RPBE predicts that the rock-salt TiC(001) / bcc W(110) junction (listed from the bottom up, matched at 5:7 surface cells, strained by up to 1.8%, each crystal's close-packed rows turned from the last one's by 9°) (remark: the same calculation in r2SCAN missed its lab check; an idealized interface) has a W_ad (W on TiC) of 3.18 J/m².
RPBE predicts that the bcc Mo(001) / Ni-terminated CsCl-type NiAl(001) junction (listed from the bottom up, matched at 4:5 surface cells, strained by up to 0.8%, each crystal's close-packed rows turned from the last one's by 27°) (remark: the same calculation in r2SCAN missed its lab check; an idealized interface) has a work of adhesion between the lower Mo and the upper NiAl of 3.34 J/m².
DFT (r2SCAN) gives the fcc Cu(111)/hcp Ru(0001) (4 atomic layers)/fcc Cu(111) stack (listed from the bottom up, matched at 13:12:13 surface cells, strained by up to 1.8%, each crystal's close-packed rows turned from the last one's by 16° then 16°, the two leads aligned) (remark: this method missed its lab check; an idealized interface) a work of adhesion between the Ru and the upper Cu of 3.29 J/m².
DFT-PBEsol predicts that the D513 Ni2Al3(11-20) / 4 atomic planes of hcp Ru(0001) / D513 Ni2Al3(11-20) junction (listed from the bottom up, matched at 2:11:2 surface cells, strained by up to 3%, each crystal's close-packed rows turned from the last one's by 2° then 2°) (remark: the same calculation in r2SCAN missed its lab check; an idealized interface) has a work of adhesion W_ad between the Ru layer and the top Ni2Al3 layer of 4.21 J/m².
DFT-PBEsol predicts that the C40 VSi2(0001) / 7 atomic planes of Ta-terminated rock-salt TaN(111) / C40 VSi2(0001) junction (listed from the bottom up, matched at 3:7:3 surface cells, strained by up to 3.1%, each crystal's close-packed rows turned from the last one's by 18° then 18°) (remark: the same calculation in r2SCAN missed its lab check; an idealized interface) has a W_ad between TaN and the overlying VSi2 of 5.00 J/m².
DFT (r2SCAN) predicts that the Ti-terminated rock-salt TiN(111) / bcc Mo(110) junction (listed from the bottom up, matched at 9:10 surface cells, strained by up to 0.7%, close-packed rows parallel) (remark: this method missed its lab check; an idealized interface) has a W_ad (Mo on TiN) of 5.09 J/m².
DFT (r2SCAN) gives the B20 CoSi(001) / 7 atomic planes of Ta-terminated rock-salt TaN(111) / B20 CoSi(001) junction (listed from the bottom up, matched at 5:12:5 surface cells, strained by up to 2.7%, each crystal's close-packed rows turned from the last one's by 7° then 7°) (remark: this method missed its lab check; an idealized interface) a W_ad between TaN and the overlying CoSi of 4.28 J/m².
DFT-PBEsol predicts that the hcp Ti(0001) / RuAl(110) (CsCl type) junction (listed from the bottom up, matched at 10:6 surface cells, strained by up to 0.8%, each crystal's close-packed rows turned from the last one's by 19°) (remark: the same calculation in r2SCAN missed its lab check; an idealized interface) has a work of adhesion between the lower Ti and the upper RuAl of 4.79 J/m².
DFT (r2SCAN) gives the fcc Au(111) / bcc Mo(110) junction (listed from the bottom up, matched at 14:15 surface cells, strained by up to 1%, close-packed rows parallel) (remark: this method missed its lab check; an idealized interface) a W_ad (Mo on Au) of 3.14 J/m².
DFT-PBEsol gives the bcc Mo(110) / CrB-type HfAl(001) junction (listed from the bottom up, matched at 12:5 surface cells, strained by up to 2.6%, close-packed rows parallel) (remark: the same calculation in r2SCAN missed its lab check; an idealized interface) a work of adhesion between the lower Mo and the upper HfAl of 4.05 J/m².
vdW-DF-cx predicts that the bcc Mo(110) / one sheet of h-BN / bcc Mo(110) junction (listed from the bottom up, matched at 7:9:7 surface cells, strained by up to 1.3%, each crystal's close-packed rows turned from the last one's by 6° then 6°, taking the sheet's zigzag rows) (remark: the same calculation in r2SCAN missed its lab check; an idealized interface; a layer is distorted or partly rebuilt) has a work of adhesion (between the h-BN and the upper Mo) of 1.38 J/m².
DFT (r2SCAN) predicts that the bcc Mo(110) / D022 Al3Nb(112) junction (listed from the bottom up, matched at 12:3 surface cells, strained by up to 0.7%, close-packed rows parallel) (remark: this method missed its lab check; an idealized interface) has a work of adhesion between the lower Mo and the upper Al3Nb of 4.16 J/m².
RPBE gives the fcc Ir(111)–fcc Ir(111) contact with a bcc Ta(110) interlayer 2 monolayers thick (listed from the bottom up, matched at 6:5:6 surface cells, strained by up to 0.9%, each crystal's close-packed rows turned from the last one's by 19° then 19°, the two leads twinned) (remark: the same calculation in r2SCAN missed its lab check; an idealized interface) a work of adhesion between the Ta and the upper Ir of 4.97 J/m².
DFT (r2SCAN) predicts that the hcp Ru(0001) / 4 atomic planes of rock-salt ZrN(001) / hcp Ru(0001) junction (listed from the bottom up, matched at 5:3:5 surface cells, strained by up to 1.4%, each crystal's close-packed rows turned from the last one's by 14° then 14°) (remark: this method missed its lab check; an idealized interface) has a work of adhesion between the ZrN and the upper Ru of 2.40 J/m².
RPBE predicts that the fcc Cu/fcc Ir (001) interface (listed from the bottom up, coherent, strained by up to 3.8%, close-packed rows parallel) (remark: the same calculation in r2SCAN missed its lab check; an idealized interface) has a W_ad (Ir on Cu) of 3.62 J/m².
DFT-PBEsol predicts that the bcc Mo(110) / 4 atomic planes of W2N (fcc metal with ordered N in half of its octahedral holes)(001) / bcc Mo(110) junction (listed from the bottom up, matched at 8:3:8 surface cells, strained by up to 2.6%, each crystal's close-packed rows turned from the last one's by 8° then 8°) (remark: the same calculation in r2SCAN missed its lab check; an idealized interface; a layer is distorted or partly rebuilt; a lower structure may exist) has a work of adhesion between the W2N and the upper Mo of 5.12 J/m².